First-principles data

According to HSE06 ΔSCF on r2SCAN geometries, an O atom (of a hydroxyl; neighbours Zn at 2.11 Å (which has 4 O), In at 2.28 Å (6 O), In at 2.37 Å (6 O); H at 0.975 Å; 0.97 Å from the defect) at interstitial H (charge +1; as a hydroxyl; nearest metals Zn at 2.5 Å, Zn at 2.5 Å, In at 2.8 Å, In at 2.8 Å and Ga at 2.9 Å) in underdense amorphous InGaZnO$_4$ of density 5.24 g/cm³ (remark: a learned potential made the glass; includes a lasting rearrangement of the glass; without the cell's charged background, about 0.2 eV higher per unit of positive charge) has a core-level O 1s binding-energy shift (relative to its element's mean in the defect-free film) of 1.49 eV. According to r2SCAN ΔSCF, an O atom (of a hydroxyl; neighbours Ga at 1.95 Å (which has 3 O), Zn at 2.26 Å (4 O), In at 2.35 Å (5 O); H at 1.022 Å; 1.02 Å from the defect) at interstitial H (charge -1; as a hydroxyl; nearest metals Zn at 2.3 Å, Ga at 2.3 Å, Zn at 2.6 Å, Zn at 2.7 Å and In at 2.7 Å) in amorphous In-Ga-Zn-O (In:Ga:Zn = 4:2:3) (remark: a learned potential made the glass; metals trap two of the electrons, and in HSE06 such forms are almost never as stable as charge +1; without the cell's charged background, about 0.2 eV higher per unit of positive charge) has a core-level O 1s binding-energy shift (relative to its element's mean in the defect-free film) of 0.69 eV. According to HSE06 ΔSCF on r2SCAN+rVV10 geometries, an O atom (bonded to H and C; donating an H bond to F) of intact adsorbed acetic acid on fluorinated ($\bar{1}$11) surface of monoclinic HfO$_2$ with 18.3 F atoms per nm² (coverage 0.76 per nm²) (remark: not checked against measurements; the surface is metastable, as it has a lower form; a bond of the surface opens) has a core-level O 1s binding-energy shift (relative to O bonded to H and C in gaseous AcOH) of 0.58 eV. According to HSE06 ΔSCF, an O atom (bonded to 2 Si at 1.64 Å with an angle of 131°; 3.1 Å from the defect's centre; 0.9 Å into the amorphous SiO2 from the interface at the Si face (0001) of 4H-SiC) at a regular C-C bond with added H (charge 0; spin moment 1 μB; 1.0 Å into the 4H-SiC from the interface at the Si face (0001) of 4H-SiC) in a stack of SiO2 on the polar faces of 4H-SiC (model 4) (remark: atoms' shifts narrowly missed their lab check; one small model of the interface; the mean of any spin-split line; the passivant doesn't stay bonded at the defect; the named bond stays whole, and another breaks) has a core-level O 1s binding-energy shift (relative to the mean line inside the amorphous SiO2 without the defect) of -0.83 eV. At the HSE06 ΔSCF on r2SCAN geometries level, Ti-site W ($\mathrm{W_{Ti}}$) in tetragonal SrTiO$_3$ (charge +2, atom: O with 1 W at 1.91 Å, 1 Ti at 2.08 Å and 4 Sr at 2.72 to 2.92 Å, 1.9 Å from the defect) (remark: such values missed their lab check) shows a core-level O 1s binding-energy shift (relative to the same site in the perfect crystal) of 0.72 eV and a core-level O 1s binding-energy shift (relative to the mean over O's sites in the perfect crystal) of 0.72 eV. At the r2SCAN ΔSCF level, an O atom (bonded to 1 Ti at 1.96 Å and 2 Hf at 2.09 to 2.24 Å; 2.3 Å from the defect's centre; 2.1 Å into the amorphous HfO2 from the electrode's outer plane) at an O vacancy (2.1 Å into the amorphous HfO2 from the electrode's outer plane) in a stack of amorphous HfO$_2$ layer between (001)-oriented TiN electrodes with an additional 5.2 oxygen atoms per square nanometre (remark: atoms' shifts narrowly missed their lab check; one small model of the interface; the stack has a lower, rebuilt form; the shift's zero is unsure by a few tenths of an eV) shows a core-level O 1s binding-energy shift (relative to the mean line 3 to 5.5 Å from the metal in the amorphous HfO2 without the defect) of 0.53 eV. According to r2SCAN ΔSCF, an O atom (neighbours Zn at 2.07 Å (which has 4 O), In at 2.13 Å (5 O), In at 2.14 Å (5 O), In at 2.14 Å (5 O); 2.26 Å from the defect) at an O vacancy (charge +2; the missing O was bonded to 4 In; nearest metals In at 2.3 Å, In at 2.3 Å, In at 2.3 Å, In at 2.5 Å and In at 3.3 Å) in indium zinc oxide (amorphous, 1 In per 1 Zn) (remark: not checked against measurements; a learned potential made the glass; the structure isn't a minimum in HSE06; includes a lasting rearrangement of the glass; without the cell's charged background, about 0.2 eV higher per unit of positive charge) has a core-level O 1s binding-energy shift (relative to its element's mean in the defect-free film) of 0.52 eV. According to r2SCAN ΔSCF, an O atom (neighbours Ga at 1.81 Å (which has 4 O), Ga at 1.90 Å (3 O), Ga at 2.04 Å (5 O); 2.89 Å from the defect) at an O vacancy (charge 0; the missing O was bonded to 1 In and 2 Ga; nearest metals Ga at 1.3 Å, Ga at 1.6 Å, In at 2.2 Å, In at 3.4 Å and Ga at 3.4 Å) in amorphous In-Ga-Zn-O (In:Ga:Zn = 1:4:1) (remark: not checked against measurements; a learned potential made the glass) has a core-level O 1s binding-energy shift (relative to its element's mean in the defect-free film) of -0.04 eV.